Calculated properties

Within optB86b-vdW on r2SCAN geometries, an indium interstitial in hafnium monocarbide (HfC) (#225) (remark: not checked against measurements; it pushes an atom of C off its site) is found to have a solution energy of In relative to bulk In of 9.72 eV.
the CH3CH(CH3)OH* → CH3CH(CH2)OH* + H* step on the (0001) facet of Ru precovered with 1.3 DMBD per nm² (1.59 nm² cell, dmbd: 2,3-dimethylbutadiene) was studied in r2SCAN+rVV10//rev-vdW-DF2 (remark: the same calculation in rev-vdW-DF2 missed its lab check on clean surfaces' barriers; any barrier to entering the layer is left out), where its apparent activation energy relative to the gas-phase reactant equals -0.23 eV.
Within ωB97M-V/SMD//B3LYP-D4, the first transition state in the aqueous cleavage of the Mo-O bond of MoO2(OH)-OMoO2OH (a cluster model of MoO3) by NH2OH (by its O) (3 further explicit waters, etchant at 1 mol/L, a path on which the metal first binds the new group; at this point: Mo-O forms and H transfer) is found to have a Wiberg bond index of the forming Mo–O bond of 0.21.
Within HSE06 hybrid DFT, a palladium-on-silicon substitution in zinc-blende Si0.5Ge0.5 (#216) (an ordered alloy, charge +1, spin 1/2, about C3v symmetry, nucleus: Pd with 4 Ge at 2.43 to 2.45 Å, part of the defect, 2.43 Å from the atom with the most spin) (remark: transition-metal guests' couplings missed their lab check; sensitive to the k-mesh; rough, as it's sensitive to the k-mesh; the orbital term is left out, and may be large) is found to have an A_iso(¹⁰⁵Pd) of 3.11 MHz and a b(¹⁰⁵Pd) [A∥ = a + 2b] of -22.1 MHz.
Within r2SCAN meta-GGA, a Zn atom (bonded to 4 O; 3.61 Å from the defect) at an O vacancy with one H 3.5 Å away (charge -1; as H on metal; the missing O was bonded to 1 In and 3 Zn; the metals nearest to the vacant site are In at 1.6 Å, In at 1.8 Å, Zn at 2.0 Å, Zn at 3.6 Å and In at 3.9 Å) in a-InGaZnO4 (cooling rate 270 K/ps) (remark: not checked against measurements; a learned potential made the glass; metals trap two of the electrons, and in HSE06 such forms are almost never as stable as charge +1; includes a lasting rearrangement of the glass; without the cell's charged background, about 0.2 eV higher per unit of positive charge; with the core hole its sign may differ) is found to have a Zn 1s binding energy shift without final-state effects, relative to the Zn average in the defect-free film of -0.39 eV and an initial-state contribution to the Zn 1s binding energy shift, referenced to the same atom with no defect present of -0.34 eV.
the second transition state in the aqueous cleavage of the Si-Si bond of Si(OH)3-Si(SiH3)(GeH3)2 (a cluster model of SiGe) by F⁻ (3 further explicit waters, etchant at 1 mol/L, associative path; at this point: Si-Si breaks) was studied in B3LYP-D4/C-PCM, where its Si-Si bond distance (bond to the leaving group) equals 2.727 angstrom and its unsigned wavenumber of the imaginary mode equals 102 cm^-1.
Within r2SCAN meta-GGA, Ge on Si's site near the interface of pseudomorphic Si0.75Ge0.25 on Si(001) (3.4 Å into the Si from interface 1, at a site bonded to 4 Si) (remark: one site in one model; shallow levels aren't counted) is found to have an equilibrium defect charge state across the full band gap of Si0.75Ge0.25 of 0.00 e.
Ga on Zr's site in monoclinic ZrO2 (P21/c) (net spin 1 μB at charge 0 and 0 μB at charge -1) was studied in DD-r2SCAN (remark: the same atoms are lower as another defect; such values missed their lab check), where its ħΩ (charge 0, 0/-1 configuration coordinate) equals 31 meV, its Franck–Condon shift d_FC in charge state -1, from the geometry of charge state 0 equals 1.46 eV, its Huang–Rhys factor for lattice relaxation after the charge-state change 0 → -1, evaluated in charge state -1 equals 39, its ħΩ (charge -1, 0/-1 configuration coordinate) equals 33 meV and its emission FWHM at 0 K for electron capture in charge state 0 equals 0.56 eV.
Within PBE0-D3(BJ) on r2SCAN+rVV10 geometries, the reaction Ta-N + HBr → Ta-Br + H-N of one molecule with one Ta-N bond in amorphous Ta3N5 network (one bond selected for low E_TS, r = 1.9 Å, CN(attacked Ta) = 6 N, CN(leaving N) = 2 Ta, θ(Ta–N–Ta) = 145°) (remark: a learned potential made the glass; the molecule splits at another bond first; the attacked bond doesn't fully break) is found to have a calculated HOMO–LUMO gap of the product cell at Γ of 3.01 eV.
Within r2SCAN on HSE06 geometries, a silver-on-indium substitution in bixbyite indium(III) oxide (-1 charge state, spin-1/2, at the In site with 6 O neighbors at an average distance of 2.19 Å, near-C2 symmetry) is found to have a net unpaired spin on all silver atoms combined of 0.47 electrons, a net unpaired spin on all indium atoms combined of 0.00 electrons and a net unpaired spin on all oxygen atoms combined of 0.54 electrons.
An ordered monolayer of the thiol C6HF5S (R-SH → RS* + ½ H2, R = pentafluorophenyl) on clean W(110) was studied in rev-vdW-DF2 (remark: this kind of calculation missed its lab check; at one density or more, a packing with broken molecules is lower, so the layer may not last), where its most favourable monolayer density in terms of energy per molecule (of 2.83, 3.54 and 4.04) equals 2.83 molecules/nm².
I on Ge's site in diamond-cubic Ge (Fd-3m) (charge +1, no free-carrier scattering) was studied in HSE06 (partly with r2SCAN force constants) + T-matrix and Boltzmann transport (remark: the same calculation in r2SCAN missed its lab check on dopants that give free carriers; rough, as its electronic state depends on the k-points; the force constants are rough), where its lattice thermal conductivity (LTC) with 1 × 10^17 defects/cm^3 at T = 300 K equals 66.2 W m-1 K-1, its lattice thermal conductivity at 300 K for a defect concentration of 1 × 10¹⁸ cm⁻³ equals 64.1 W m-1 K-1, its κ_lat(300 K) at a defect concentration of 1×10¹⁹ cm⁻³ equals 52.9 W m-1 K-1 and its phonon thermal conductivity at 300 K and a defect density of 1 × 10²⁰ cm⁻³ equals 28.6 W m-1 K-1.